AM05 gives Hf9Ta2NbO3 (P-3m1, no. 164) a density of states within about 0.4 eV of the Fermi level of 0.664 states/eV per atom.

BEEF-vdW gives the (100) ZrNb2C2 surface (Immm, no. 71) (thickness t = 4.8 Å) a work function of 3.72 eV.

DFT-PBEsol gives Ag4Zn2Ga5 (C2/m) (remark: without LO-TO splitting) a highest zone-center phonon of 196 cm-1.

DFT (r2SCAN) predicts that the (100) CaScPt2Al surface (I-4m2, no. 119) (thickness t = 8.3 Å) has a density of states within about 0.2 eV of the Fermi level of 0.575 states/eV per atom.